Simulation summary

1. CuAl2O2S2 in Imma, +1.5% uniaxial strain along [010]: SevenNet-l3i5 (machine-learned potential) energy difference ΔE with respect to the unstrained lattice 0.723 meV per atom, σ_uniaxial (tensile > 0) 1.188 GPa
2. Zr6FeTe2 in P-62m, +2.25% shear strain between [0001] and [11-20]: SevenNet-l3i5 (machine-learned potential) energy difference ΔE with respect to the unstrained lattice 1.484 meV per atom, shearing stress 0.987 GPa
3. LaY2LuO6 in Pm, +6.75% shear strain between [001] and [010]: MACE-MPA-0+D3(BJ) (machine-learned potential) energy difference ΔE with respect to the unstrained lattice 10.12 meV per atom, shearing stress 3.418 GPa
4. HfTi3O8 in P-4m2, +6.75% shear strain between [110] and [001]: GFN1-xTB (tight binding) (remark: doubtful: the cells may differ in a second way, such as a distortion that only some of them made, so their differences needn't come from the stated change) energy difference ΔE with respect to the unstrained lattice -4.873 meV per atom
5. Mg6CdZnSe8 in Cmmm, -0.5% biaxial strain in the (100) plane: LDA energy difference ΔE with respect to the unstrained lattice 0.532 meV per atom, average in-plane stress (tensile positive) -0.773 GPa
6. KCdSb in P4/nmm, +1.5% uniaxial strain along [110], other dimensions held: r2SCAN+SOC energy difference ΔE with respect to the unstrained lattice 1.031 meV per atom, σ_uniaxial (tensile > 0) 0.667 GPa
7. GeSe2, sheet, +3.2% biaxial strain in its plane: r²SCAN energy difference ΔE with respect to the unstrained lattice 22.99 meV per atom, average in-plane stress σ_2D (+ tensile, − compressive) 2.883 N/m
8. GeBiSbTe4, freestanding sheet, -0.5% biaxial strain in its plane: SevenNet-l3i5 (machine-learned potential) energy difference ΔE with respect to the unstrained lattice 0.295 meV per atom, average in-plane stress σ_2D (+ tensile, − compressive) -0.413 N/m